1. MnSc2Se4 (C2/m): r2SCAN vibrational free energy at 50 K 29 meV/atom, vibrational free energy at 100 K 25 meV/atom, vibrational free energy at 200 K 5 meV/atom, vibrational free energy at 298 K -26 meV/atom, vibrational free energy at 600 K -164 meV/atom, vibrational free energy at 1000 K -406 meV/atom
2. Ba2SeO5 (I4mm): r2SCAN vibrational free energy at 50 K 59 meV/atom, vibrational free energy at 100 K 56 meV/atom, vibrational free energy at 200 K 41 meV/atom, vibrational free energy at 298 K 19 meV/atom, vibrational free energy at 600 K -88 meV/atom, vibrational free energy at 1000 K -284 meV/atom
3. La6MoO12 (R-3): r2SCAN vibrational free energy at 50 K 53 meV/atom, vibrational free energy at 100 K 50 meV/atom, vibrational free energy at 200 K 38 meV/atom, vibrational free energy at 298 K 18 meV/atom, vibrational free energy at 600 K -85 meV/atom, vibrational free energy at 1000 K -277 meV/atom
4. TiMnIrSn (F-43m): r2SCAN vibrational free energy at 50 K 28 meV/atom, vibrational free energy at 100 K 23 meV/atom, vibrational free energy at 200 K 2 meV/atom, vibrational free energy at 298 K -31 meV/atom, vibrational free energy at 600 K -173 meV/atom, vibrational free energy at 1000 K -422 meV/atom
5. KNaO (P4/nmm): r2SCAN vibrational free energy at 50 K 38 meV/atom, vibrational free energy at 100 K 34 meV/atom, vibrational free energy at 200 K 18 meV/atom, vibrational free energy at 298 K -8 meV/atom, vibrational free energy at 600 K -129 meV/atom, vibrational free energy at 1000 K -350 meV/atom
6. LaCeN2 (R-3m): r2SCAN vibrational free energy at 50 K 37 meV/atom, vibrational free energy at 100 K 35 meV/atom, vibrational free energy at 200 K 19 meV/atom, vibrational free energy at 298 K -6 meV/atom, vibrational free energy at 600 K -127 meV/atom, vibrational free energy at 1000 K -345 meV/atom
7. palladium(II) hexafluoroantimonate (P-1): r2SCAN+rVV10 vibrational free energy at 50 K 56 meV/atom, vibrational free energy at 100 K 53 meV/atom, vibrational free energy at 200 K 40 meV/atom, vibrational free energy at 298 K 18 meV/atom, vibrational free energy at 600 K -88 meV/atom, vibrational free energy at 1000 K -284 meV/atom
8. CaFe2Si2 (I4/mmm): r2SCAN vibrational free energy at 50 K 45 meV/atom, vibrational free energy at 100 K 43 meV/atom, vibrational free energy at 200 K 32 meV/atom, vibrational free energy at 298 K 11 meV/atom, vibrational free energy at 600 K -94 meV/atom, vibrational free energy at 1000 K -292 meV/atom